{"formula": "non-crystalline In-Ga oxide of metal composition In:Ga = 1:5", "case": "Ga atom (bonded to 5 O at 1.85 to 2.10 Å), defect-free quenched configuration #6", "xc": "DFT-r2SCAN", "remark": "such values missed their lab check; a learned potential made the glass", "quadrupole interaction constant C_Q of the ⁷¹Ga nucleus [MHz]": -20.3, "electric field gradient asymmetry parameter": 0.51}
{"formula": "non-crystalline Ga-Zn oxide of metal composition Ga:Zn = 2:1", "case": "Ga atom (bonded to 4 O; 3.59 Å from the defect) at interstitial H (charge -1; as a hydroxyl; nearest metals Ga at 2.4 Å, Zn at 2.7 Å, Ga at 2.7 Å, Ga at 3.0 Å and Zn at 3.1 Å)", "xc": "HSE06 on r2SCAN geometries", "remark": "such values missed their lab check; a learned potential made the glass; metals trap two of the electrons", "quadrupole interaction constant C_Q of the ⁷¹Ga nucleus [MHz]": 12.0}